Computed values

With hybrid DFT (HSE06), we obtain for defect complex V_O + 2 H near the heterointerface of an amorphous SiO2 film on amorphous InGaZnO4 (5.6 angstroms inside the SiO2 (amorphous) from interface 1) (remark: one site in one model; one charge is only metastable; the passivant doesn't stay bonded at the defect; includes a wider rearrangement of the stack; an unsure charge correction; this method missed its lab check) a (+4/+3) charge transition level above the VBM of amorphous InGaZnO4 of 4.51 eV and a (+4/+2) charge transition level above the VBM of amorphous InGaZnO4 of 2.75 eV. Calculations on V_O with added S near the a-Al2O3/a-InGaZnO4 interface (0.2 angstroms inside the InGaZnO4 (amorphous) from interface 1) with DFT (r2SCAN) (remark: one site in one model; the glass itself may hold the carrier; includes a wider rearrangement of the stack; the same calculation in HSE06 missed its lab check) yield a (+4/+2) charge transition level above the VBM of amorphous InGaZnO4 of 1.27 eV.